Calculated properties

When CsFeP [P4/nmm] (double counting: fixed, kelvin: 600) is calculated with PBEsol+DMFT at 600 K with a fixed double counting, the spectral weight on magnetic ions normalised to the total at the poorer edge of the DMFT energy gap, assigned 0 if there is no gap or a broad band sets it is 0.0 %.